According to vdW-DF, Pb2ClF5 [I4mm] (remark: doubtful: it relaxed to a cell whose proportions differ from the given one's by over 8%) has a mean electron mass of 2.88 m_e.

At the DFT (r2SCAN) level, KNaAl2Po3Te [C2] shows a mean electron mass of 0.31 m_e.

At the DFT (PBEsol) level, MgAl2HfO6 [R3] shows a mean electron mass of 0.62 m_e.

At the hybrid DFT (HSE06) level, K2CdSiSe4 [I-42m] shows a mean electron mass of 0.24 m_e.

At the DFT (LDA) level, AlNbO4 [P2/c] shows a mean electron mass of 1.36 m_e.

According to DFT (PBEsol), BaH4O2BrCl [Cm] has a mean electron mass of 0.50 m_e.

According to DFT (r2SCAN), HgAlGaSe2 [C2/m] (remark: doubtful) has a mean electron mass of 0.32 m_e.

At the DFT (LDA) level, ordered Sc0.5In0.5N [P4/nmm] shows a mean electron mass of 0.29 m_e.